Calculated properties

AlAgSe2 [P-4m2, no. 115]; r2SCAN+rVV10 with independent particles and r2SCAN+rVV10's gap, where absorption reaches 1 per μm; absorption onset (α = 1 μm⁻¹) 1.41 eV
NaGeNS [Pmn2_1, no. 31]; r2SCAN+rVV10 with independent particles and HSE06's gap, where absorption reaches 1 per μm (remark: by direct transitions alone, 0.21 eV above the indirect gap); absorption onset (α = 1 μm⁻¹) 1.82 eV
NbInO3 [I4_1md, no. 109]; r2SCAN with independent particles and HSE06's gap, where absorption reaches 1 per μm (remark: by direct transitions alone, 0.55 eV above the indirect gap); absorption onset (α = 1 μm⁻¹) 0.99 eV
Ca2P2Se6 [P2_1/c, no. 14]; r2SCAN with independent particles and HSE06's gap, where absorption reaches 1 per μm (remark: by direct transitions alone, 0.14 eV above the indirect gap); absorption onset (α = 1 μm⁻¹) 3.33 eV
Al2GaAsSe3 [Pmm2, no. 25]; r2SCAN+rVV10 with independent particles and HSE06's gap, where absorption reaches 1 per μm (remark: 0.43 eV above the gap); absorption onset (α = 1 μm⁻¹) 2.60 eV
MgCs2I2Cl2 [I4/mmm, no. 139]; r2SCAN+rVV10 with independent particles and G0W0's gap, where absorption reaches 1 per μm; absorption onset (α = 1 μm⁻¹) 6.37 eV
TlAsF6 [R-3, no. 148], gap: HSE06, wavelength: 589, thickness: 500; r2SCAN with independent particles and HSE06's gap, where absorption reaches 1 per μm (remark: by direct transitions alone, 0.12 eV above the indirect gap); absorption onset (α = 1 μm⁻¹) 6.37 eV
NaKTe3 [Pmmn, no. 59]; r2SCAN+rVV10 with independent particles and HSE06's gap, where absorption reaches 1 per μm (remark: by direct transitions alone, 0.75 eV above the indirect gap); absorption onset (α = 1 μm⁻¹) 1.58 eV
Cs2Si2Se5 [C2/c, no. 15]; r2SCAN+rVV10 with independent particles and HSE06's gap, where absorption reaches 1 per μm (remark: by direct transitions alone, 0.26 eV above the indirect gap); absorption onset (α = 1 μm⁻¹) 3.24 eV
RaSrSi [Pnma], gap: own, wavelength: 589, thickness: 500; r2SCAN with independent particles and LAK's gap, where absorption reaches 1 per μm; absorption onset (α = 1 μm⁻¹) 0.41 eV
BaNa4Sb2 [R-3m, no. 166]; r2SCAN+rVV10 with independent particles and r2SCAN+rVV10's gap, where absorption reaches 1 per μm; absorption onset (α = 1 μm⁻¹) 1.44 eV
ordered Cs0.5K0.5SnP [P6_3/mmc, no. 194]; an independent-particle absorption spectrum (r2SCAN, shifted to HSE06's gap); absorption onset (α = 1 μm⁻¹) 1.23 eV; IPA optical dielectric constant 8.52; calculated absorption onset offset E_onset − E_g 0.24 eV
ReKO4 [I4_1/a, no. 88], gap: HSE06, wavelength: 589, thickness: 500; r2SCAN with independent particles and HSE06's gap, where absorption reaches 1 per μm; absorption onset (α = 1 μm⁻¹) 5.84 eV
KAg3O2 [Ibam]; r2SCAN with independent particles and HSE06's gap, where absorption reaches 1 per μm (remark: 0.89 eV above the gap); absorption onset (α = 1 μm⁻¹) 2.64 eV
KOCN [R-3m, no. 166], gap: HSE06, wavelength: 532, thickness: 500; r2SCAN with independent particles and HSE06's gap, where absorption reaches 1 per μm (remark: 0.93 eV above the gap); absorption onset (α = 1 μm⁻¹) 6.62 eV
Na4Si5O12 [Ima2], gap: HSE06, wavelength: 250, thickness: 500; r2SCAN+rVV10 with independent particles and HSE06's gap, where absorption reaches 1 per μm (remark: by direct transitions alone, 0.33 eV above the indirect gap); absorption onset (α = 1 μm⁻¹) 6.79 eV
BiSF [P4/nmm]; r2SCAN+rVV10 with independent particles and r2SCAN+rVV10's gap, where absorption reaches 1 per μm; absorption onset (α = 1 μm⁻¹) 2.33 eV
tetragonal MoZnSr2O6; r2SCAN with independent particles and HSE06's gap, where absorption reaches 1 per μm (remark: by direct transitions alone, 0.14 eV above the indirect gap); absorption onset (α = 1 μm⁻¹) 3.79 eV
Sn2P2Se6 [P2_1/c, no. 14]; r2SCAN+rVV10 with independent particles and HSE06's gap, where absorption reaches 1 per μm (remark: by direct transitions alone, 0.29 eV above the indirect gap); absorption onset (α = 1 μm⁻¹) 2.00 eV
CuNaO [Cmcm, no. 63]; an independent-particle absorption spectrum (r2SCAN, shifted to HSE06's gap) (remark: by direct transitions alone, 0.19 eV above the indirect gap); absorption onset (α = 1 μm⁻¹) 2.59 eV
NaAs [P2_1/c, no. 14], gap: G0W0, wavelength: 589, thickness: 100; r2SCAN with independent particles and G0W0's gap, where absorption reaches 1 per μm (remark: by direct transitions alone, 0.06 eV above the indirect gap); absorption onset (α = 1 μm⁻¹) 1.48 eV
Hg4SbF5 [C2, no. 5]; r2SCAN+rVV10 with independent particles and HSE06's gap, where absorption reaches 1 per μm (remark: by direct transitions alone, 0.06 eV above the indirect gap); absorption onset (α = 1 μm⁻¹) 1.37 eV
ordered Ba0.5Sr0.5TiO3 [Fm-3m, no. 225]; r2SCAN with independent particles and HSE06's gap, where absorption reaches 1 per μm; absorption onset (α = 1 μm⁻¹) 3.50 eV
ordered GeTe0.5Se0.25S0.25 [Cm, no. 8]; an independent-particle absorption spectrum (r2SCAN, shifted to HSE06's gap); absorption onset (α = 1 μm⁻¹) 1.04 eV; IPA optical dielectric constant 25.59; variation of the optical absorption onset with polarisation 0.16 eV; calculated absorption onset offset E_onset − E_g 0.10 eV